WC run on WRu2 (space group Fd-3m), on the lattice of TaRu2 finished: electronic density of states near the Fermi level (within about 0.2 eV) = 1.392 states/eV per atom
DFT-PBE run on KCr3O8 (space group C2/m), spins alternating (010) planes finished: magnetization M = 0.00 μB per atom
DFT-PBE run on Sc₂AlAs₃ (space group P6̄m2) (remark: doubtful: it includes the strain energy of another functional's geometry) finished: formation energy from the elements = -0.85 eV atom⁻¹
DFT-PBE run on Ti₆BSn₂ (space group P6̄2m) finished: lattice constant a = 7.162 angstrom, c = 3.444 angstrom, volumetric mass density = 5.812 g/cm3, avg. NN distance rNN = 2.551 angstrom
HSE06@PBE run on Al₂PAs (space group P3m1), under uniaxial strain of +1% in the [0001] direction finished: calculated smallest direct gap = 2.916 eV
PET-OMat-S (machine-learned potential) run on TaWMo (space group Fmm2), under uniaxial strain of -1.5% in the [100] direction finished: volume per atom = 16.5 Å³ per atom
DFT-PBE run on Zr₂NbC₃ (space group Immm) finished: volumetric mass density = 6.954 g/cm3, avg. NN distance rNN = 2.295 angstrom, lattice constant a = 3.271 angstrom, cell length b = 4.627 angstrom, c = 9.825 angstrom, average Zr-site bond length (6 nearest neighbors) = 2.328 angstrom
DFT-PBE run on LaInSb (space group I4₁md) finished: volume per atom = 31.6 Å³ per atom
DFT-PBEsol run on MgCdS₂ (space group P3m1), under uniaxial strain of -2% in the [112̄0] direction finished: volume per atom = 23.5 Å³ per atom
DFT-HSE06 run on Cs2Ge2Br3I3 (space group Pmmm), on the lattice of Cs2Sn2Br3I3 finished: calculated smallest direct gap = 1.543 eV
PBE+D3(BJ) run on BiAsSeTe₂ (space group R3m), constrained to the BiSbSeTe₂ lattice finished: avg. NN distance rNN = 2.961 angstrom, average As-site bond length (6 nearest neighbors) = 2.902 angstrom
DFT-PBE run on Ge₅Si₁₁ (space group Pm), -0.5% (001) biaxial strain finished: harmonic mean of the directional hole effective masses = 0.165 m_e, strain energy = 0.637 meV per atom, mean in-plane stress (negative in compression) = -0.978 GPa
DFT-PBE run on Nb (space group Im3̄m) finished: bulk modulus B = 172 GPa; vs experiment: bulk modulus = 168 GPa (bcc)
HSE06@PBE run on BaPbZr₂O₆ (space group I4̄2m) finished: calculated smallest direct gap = 5.103 eV
PET-OMat-S (machine-learned potential) run on TaWCo₆ (space group P6̄m2) (remark: without LO-TO splitting) finished: highest optical phonon frequency at Γ = 290 cm-1
PET-OMat-S+D3(BJ) (machine-learned potential) run on InAlSb₂ (space group P3m1) finished: volume per atom = 32.0 Å³ per atom
r2SCAN+rVV10 run on ZrCl₄ (space group P2/c), under uniaxial strain of +2.4% in the [100] direction finished: calculated E_gap = 3.95 eV
DFT-PBEsol run on L10 FePt (space group P4/mmm), +0.5% (001) biaxial strain (remark: without LO-TO splitting) finished: highest optical phonon frequency at Γ = 238 cm-1
optB88-vdW run on MoReS₂Te₂ (space group P3m1), -1.5% (0001) biaxial strain finished: electronic density of states near the Fermi level (within about 0.2 eV) = 0.417 states/eV per atom
MACE-MPA-0+D3(BJ) (machine-learned potential) run on BaTiO₂S (space group P4/mmm) finished: bulk modulus B = 122 GPa
rev-vdW-DF2 run on NbReS₄ (space group P6̄m2), pressure: 2 GPa finished: electronic density of states near the Fermi level (within about 0.2 eV) = 0.759 states/eV per atom
rSCAN run on Ca₃CSe (space group Pm3̄m), constrained to the Ca₃CTe lattice finished: calculated E_gap = 0.00 eV
optB88-vdW run on MnFeNi (space group P3m1) finished: volume per atom = 10.5 Å³ per atom
PET-OMAD-S (machine-learned potential) run on GeSiO4 (space group Cmmm), +1.6% uniaxial strain along [100] finished: volume per atom = 8.7 Å³ per atom
DFT-r2SCAN run on SnS2 (space group I-42d), +2.4% biaxial strain in the (001) plane finished: volume per atom = 29.5 Å³ per atom
DFT-PBEsol run on GaAlAsSb (space group P3m1), pressure: 1.5 GPa finished: lattice constant a = 4.125 angstrom, c = 6.810 angstrom, volumetric mass density = 4.854 g/cm3, avg. NN distance rNN = 2.490 angstrom, minimum first-shell distance around As = 2.447 angstrom, maximum first-shell As–neighbour separation r_max = 2.491 angstrom
PBE+D3(BJ) run on B2 LiMg (space group Pm-3m) finished: volume per atom = 18.7 Å³ per atom
DFT-PBEsol run on Be3InPBi2 (space group P-6m2) finished: electronic density of states near the Fermi level (within about 0.2 eV) = 0.361 states/eV per atom
MACE-MPA-0 (machine-learned potential) run on MgZn3S3Te (space group P3m1), +3% uniaxial strain along [11-20] (remark: without LO-TO splitting) finished: highest optical phonon frequency at Γ = 329 cm-1
DFT-PBE run on Cd4S2SeTe (space group P3m1) finished: bulk modulus B = 45 GPa
DFT-PBE run on SnScSbTe₄, 2D slab (remark: doubtful) finished: valence band maximum below the vacuum level = 4.48 eV
DFT-PBE run on MnFe₂CoB₂ (space group Cmm2) finished: electronic density of states near the Fermi level (within about 0.4 eV) = 0.877 states/eV per atom, electron spin polarization in an energy window around EF = -2.98 %, largest single-site spin moment (m_max) = 1.583 μ_B